{"formula": "RhIrO4", "sg": "Cmmm", "case": "at 16 GPa", "xc": "r²SCAN", "density of states within about 0.2 eV of the Fermi level [states/eV per atom]": 0.466}
{"formula": "Cd3Cr2Si4O14", "sg": "C2", "xc": "r²SCAN", "largest spin moment on one atom [μB]": 2.790}
{"formula": "Sc5In2N7", "sg": "C2/m", "case": "C2/m order with 38% unlike pairs", "xc": "RPBE", "mean electron effective mass [m_e]": 0.48}
{"formula": "ordered Mg0.25Cd0.75S0.5Se0.5", "sg": "Amm2", "xc": "HSE06@PBE", "calculated band gap [eV]": 2.1}